[r2SCAN meta-GGA] NbHfB2 (space group Amm2), on the lattice of NbWB2: mean nearest-neighbour distance = 2.109 Å, average distance from the Hf site to its 7 nearest neighbors = 2.409 Å
[r²SCAN+rVV10] Sn3HfS8 (space group R-3m, rhombohedral), on the lattice of TiSn3S8: calculated smallest valence-to-conduction band gap at the same k-point = 1.037 eV